Computed values

- Mg2Hg8SeS9 (#1): DD-RSH-CAM with spin-orbit coupling calculated band gap 1.3 eV
- Ba2CuScO4 (#123): DFT-HSE06 calculated band gap 3.5 eV
- Rb5Ce2GdS8 (#8): DFT-HSE06 calculated band gap 2.2 eV
- Ag15ZnSiP15N32 (I-4): r2SCANh calculated band gap 3.0 eV
- Ga3IrO6 (P21/m): DFT-HSE06 calculated band gap 2.1 eV
- Tl3MgCdTa3O14 (#166): DD-RSH-CAM with spin-orbit coupling calculated band gap 2.2 eV
- Gd4VO4Se4 (C2/m): DFT-r2SCAN calculated band gap 0.9 eV
- Ta2NbVC4 (#59): DFT-r2SCAN calculated band gap 0.0 eV